| Formula | Symmetry | Functional | Remark | Magnetic moment per atom [Bohr magnetons per atom] |
|---|---|---|---|---|
| Th3N2S2F2 | I-4m2, no. 119 | vdW-DF3-opt2 | - | 0.00 |
| rock-salt thorium monocarbide | - | DFT-PBEsol | - | 0.00 |
| Ce2O3 | P-3m1 | DFT (r2SCAN) | - | 0.00 |
| Li2Zn2(CO3)3 | C2, no. 5 | DFT (r2SCAN) | - | 0.00 |
| CdBrCl | P21/c | r²SCAN+rVV10 | - | 0.00 |
| RhSn4 | Ccce, no. 68 | DFT (r2SCAN) | - | 0.00 |
| DyHfGa6 | Fm-3m, no. 225 | DFT (r2SCAN) | 4f moments left out | 0.00 |
| Cs3Gd(PO4)2 | P21 | DFT (r2SCAN) | the magnetic order is undecided | 0.50 |
| HoPtCuSi2 | P4/nmm | DFT-PBEsol | 4f moments left out | 0.00 |
| HfZrGa3Bi | Cmcm, no. 63 | DFT (r2SCAN) | - | 0.00 |
| LiOCN | R3m | DFT (r2SCAN) | - | 0.00 |
| o-zirconium ruthenium phosphide | - | DFT (r2SCAN) | - | 0.00 |
| Pb7PtI16 | C2/m, no. 12 | rev-vdW-DF2 | - | 0.00 |
| EuRu2CP | Cmcm, no. 63 | DFT (r2SCAN) | - | 0.00 |
| LaRuIn | P-62m | DFT (r2SCAN) | - | 0.00 |
| BaSrZr2O6 | Fm-3m | r²SCAN+rVV10 | - | 0.00 |
| Pd4SbP | Cmc21 | DFT (r2SCAN) | - | 0.00 |
| Na2TaIrSb2 | P-4m2 | r²SCAN+rVV10 | - | 0.00 |
| ZrIrGe | Pnma, no. 62 | DFT (r2SCAN) | - | 0.00 |
| Ba4Sb2Te | I-42d, no. 122 | r²SCAN+rVV10 | - | 0.00 |
| alluaudite-type Na3In2(PO4)3 | - | DFT (r2SCAN) | - | 0.00 |
| DyNiB4 | Pbam, no. 55 | DFT (r2SCAN) | 4f moments left out | 0.00 |
| BaPt2Al2 | I4/mmm, no. 139 | DFT (r2SCAN) | - | 0.00 |
| RbYZnTe3 | Pnma, no. 62 | r²SCAN+rVV10 | - | 0.00 |